DFT results

crystal, system, method, remark, most stable defect charge state with the Fermi energy at the amorphous ZrO2 valence-band edge [e], stable charge q with the Fermi energy at the amorphous ZrO2 conduction-band edge [e]
"O-deficient site (V_O) with 2 F added, close to the a-ZrO2/a-Al2O3 interface", 0.1 Å into the a-Al2O3 from interface 1, HISS, one site in one model; shallow levels aren't counted; a nearby site is lower; a lower state of another sort isn't counted; includes a wider rearrangement of the stack; its depth differs with its charge, 2, 0.00